Computed values

With r2SCAN meta-GGA, we obtain for CaAgSb (space group P-62m) a states at the Fermi level of 0.003 per eV per atom. Calculations on TiMnPt6 (space group P63/mmc) with r2SCAN meta-GGA yield a states at the Fermi level of 0.80 per eV per atom. Calculations on BaRh2B2N (space group I4/mmm) with r2SCAN meta-GGA yield a states at the Fermi level of 0.20 per eV per atom. With r2SCAN meta-GGA, we obtain for YCo2B2 (space group C2/c) a states at the Fermi level of 0.24 per eV per atom.